C3H5N3O8 (space group Cmc21), ε_biax = -1.5% in the (001) plane, all other strains zero by HSE06+D3(BJ) → calculated minimum direct band gap 5.608 eV
ordered AgAlS1.5Te0.5 (space group C2) by MGGAC → CBM effective mass 0.28 mₑ
MoNi8 (space group I4/mmm) by PET-OMat-S (machine-learned potential) → lowest zone-centre optic mode frequency (negative when imaginary) 167.5 cm⁻¹
Cr4TiC5 (space group R-3m) by HSE06 → magnetic moment 0.77 Bohr magnetons per atom
BaCu2O3 (space group Cmmm) by HSE06 → density of states within about 0.4 eV of the Fermi energy 0.194 states/eV per atom
K3Ni2ZnF9 (space group P63/mmc) by r2SCAN → magnetic moment 0.27 Bohr magnetons per atom
Ba2ScBiNb2O9 (space group Cmmm) by PBEsol → density of states within about 0.4 eV of the Fermi energy 0.384 states/eV per atom
SiGe7 (space group P-4m2), -3% uniaxial strain along [001] by LDA (remark: doubtful: the gap is so narrow that the bands may be crossed or inverted) → calculated bandgap energy 0.11 eV
Fe2Co3Ga (space group P-3m1), biaxially strained by +2% in the (0001) plane by PBEsol (remark: doubtful) → strain energy 11.80 meV per atom
MgZn2Cl6 (space group C2/m), -1.5% biaxial strain in the (001) plane by rVV10 → cell volume per atom 21.6 Å³ per atom
Lu3ScSb4 (space group Pm-3m), [111] axis strained uniaxially by -1.5% by r2SCAN → calculated bandgap energy 0.00 eV
YNiCuZn (space group R3m), [11-20] axis strained uniaxially by -2% by SOGGA11 → cell volume per atom 18.4 Å³ per atom